DFT results

According to DFT (r2SCAN), an O atom (bonded to 3 In and 1 Ga; 3.29 Å from the defect) at interstitial H (charge +1; as a hydroxyl; nearest metals Zn at 2.4 Å, Zn at 2.5 Å, In at 2.7 Å, Ga at 2.7 Å and Zn at 2.8 Å) in amorphous InGaZnO4 (cooled at 3 K/ps) (remark: such values missed their lab check; a learned potential made the glass; includes a lasting rearrangement of the glass) has a ¹⁷O C_Q of -2.64 MHz and a ηQ of 0.21.